Simulation summary

A Pt atom occupying an In lattice site (Pt_In) in zinc-blende indium monophosphide in F-43m, no. 216 (charge +1, spin 1, about Cs symmetry, nucleus: P with 1 Pt at 2.32 Å and 3 In at 2.61 to 2.64 Å, 2.32 Å from the atom with the most spin) was studied in DFT-HSE06 (remark: the ground state is unsure; rough, as it's sensitive to the k-mesh; the isotropic part lacks core polarization), where its isotropic ³¹P hyperfine coupling a equals 14.0 MHz and its axial ³¹P hyperfine coupling b (A∥ = a + 2b) equals -9.99 MHz.

A Si–N defect pair (Si_Ga–N_P) in zinc-blende gallium monophosphide (charge 0, spin 1/2, about Cs symmetry, nucleus: P with 4 Ga at 2.36 to 2.38 Å, 6.13 Å from the atom with the most spin, mean of 2 alike) was studied in r2SCAN on HSE06 geometries (remark: probably depends on the cell's size; the isotropic part lacks core polarization), where its isotropic ³¹P hyperfine coupling a equals 89.1 MHz and its axial ³¹P hyperfine coupling b (A∥ = a + 2b) equals 2.83 MHz.